DFT results

| compound | space group | system | theory | result |
|---|---|---|---|---|
| orthorhombic K2PdS2 | No. 36 | neutral missing S atom (site 1 of 2), pure-element reservoirs, 30-atom supercell | HSE06 hybrid DFT | ΔEf 2.71 eV |
| tetragonal NiCu2Al | No. 123 | - | r²SCAN+SOC | DOS near EF (about ±0.4 eV) 0.408 states/eV per atom |